Simulation summary

Crystal	Space group	Functional	Remark	Computed band gap with spin-orbit coupling [eV]
Ba2O6ReTb	Fm-3m, No. 225	DFT (r2SCAN)	4f levels left out	0.00
RaSe2Te	Pm, No. 6	hybrid DFT (HSE06)	-	0.00
BaPdRhSn2	P4/nmm, No. 129	DFT (r2SCAN)	-	0.00
Al3CuHf2	Cm, No. 8	DFT (r2SCAN)	-	0.00
TaMoIr6	P4/mmm	DFT (r2SCAN)	-	0.00
BiGeLa4Te2	P2/m, No. 10	r2SCAN+rVV10	-	0.00
Y2SnTe	P4/mmm	hybrid DFT (HSE06)	-	0.00
As2AuIn	P2/m, No. 10	DFT (r2SCAN)	-	0.00